Simulation summary

compound	system	functional	min. Sb-N bond distance [Å]	longest Sb–N bond [Å]	length of the shortest bond from antimony to surface copper [Å]	max. Sb-Cu bond length (adsorbate-substrate) [Å]	vertical position with respect to the top non-H surface atom prior to adsorption [Å]
clean (111) surface of copper	Sb atom (bonded to 3 N, and to 2 Cu of the surface) of intact adsorbed Sb(NMe2)3, coverage 1.14 per nm²	r2SCAN+rVV10	2.04	2.36	2.56	2.63	2.2